Calculated properties

With DFT-r2SCAN, we obtain for Ga$_{2}$Mn$_{2}$Na$_{2}$O$_{7}$ (P$\bar{3}$m1) a calculated k-mesh bandgap (can be wider than the actual bandgap, values under 0.1 eV given as 0) of 0.00 eV.
Calculations on V$_{2}$NiFeO$_{8}$ (C2/m) with DFT-r2SCAN yield a calculated k-mesh bandgap (can be wider than the actual bandgap, values under 0.1 eV given as 0) of 0.00 eV.
With DFT-r2SCAN, we obtain for BaLaFe4O7 (P63mc) a calculated k-mesh bandgap (can be wider than the actual bandgap, values under 0.1 eV given as 0) of 0.00 eV.
With DFT-r2SCAN, we obtain for Ag4CrFe3O8 (C2/m) a calculated k-mesh bandgap (can be wider than the actual bandgap, values under 0.1 eV given as 0) of 0.41 eV.
Calculations on Ni$_{3}$FeSr$_{6}$O$_{12}$ (R32) with PBE+U yield a calculated k-mesh bandgap (can be wider than the actual bandgap, values under 0.1 eV given as 0) of 0.00 eV.
Calculations on WCoPb$_{2}$O$_{6}$ (C2/m) with DFT-r2SCAN yield a calculated k-mesh bandgap (can be wider than the actual bandgap, values under 0.1 eV given as 0) of 0.00 eV.
Calculations on LuCoGe2O7 (Cmme) with PBE+U yield a calculated k-mesh bandgap (can be wider than the actual bandgap, values under 0.1 eV given as 0) of 0.76 eV.
Calculations on CrCaP (I4$_{1}$md) with DFT-PBE yield a calculated k-mesh bandgap (can be wider than the actual bandgap, values under 0.1 eV given as 0) of 0.00 eV.
Calculations on La$_{3}$GdAsP$_{7}$ (Cc) with PBE+U yield a calculated k-mesh bandgap (can be wider than the actual bandgap, values under 0.1 eV given as 0) of 0.43 eV.
With PBE+U, we obtain for SrCrSi3O9 (Cc) a calculated k-mesh bandgap (can be wider than the actual bandgap, values under 0.1 eV given as 0) of 1.15 eV.
With PBE+U, we obtain for GdCo4B (P6/mmm) a calculated k-mesh bandgap (can be wider than the actual bandgap, values under 0.1 eV given as 0) of 0.00 eV.
With DFT-r2SCAN, we obtain for Mn$_{2}$Sr$_{3}$O$_{5}$F$_{2}$ (I4/mmm) a calculated k-mesh bandgap (can be wider than the actual bandgap, values under 0.1 eV given as 0) of 1.11 eV.
With DFT-r2SCAN, we obtain for LiGeVO4 (Cmcm) a calculated k-mesh bandgap (can be wider than the actual bandgap, values under 0.1 eV given as 0) of 0.96 eV.
With DFT-r2SCAN, we obtain for CoKCs$_{2}$F$_{5}$ (P4/mbm) a calculated k-mesh bandgap (can be wider than the actual bandgap, values under 0.1 eV given as 0) of 2.01 eV.
With PBE+U, we obtain for CoPdRb$_{3}$O$_{4}$ (Cmcm) a calculated k-mesh bandgap (can be wider than the actual bandgap, values under 0.1 eV given as 0) of 1.35 eV.
With DFT-PBE, we obtain for Sn$_{7}$Ni$_{2}$LaTm$_{2}$ (Cmmm) (remark: 4f levels left out) a calculated k-mesh bandgap (can be wider than the actual bandgap, values under 0.1 eV given as 0) of 0.00 eV.